Calculations on YMg2Cu9 (P6_3/mmc) (r2SCAN structure) with LAK + Boltzmann transport with a constant mean free path (remark: the same calculation in r2SCAN missed its lab check; so anisotropic that a polycrystal's value can lie far from the mean) yield an initial slope dρ_H/dB of the ordinary Hall resistivity for B ∥ a at 295 K (negative if electron-like) of 2.12 ×10⁻¹⁰ m³/C, an initial slope dρ_H/dB of the ordinary Hall resistivity at 295 K for B ∥ c (negative if electron-like) of -4.16 ×10⁻¹⁰ m³/C and an ordinary ⟨RH⟩ (295 K, B → 0, orientation average) of 0.030 ×10⁻¹⁰ m³/C.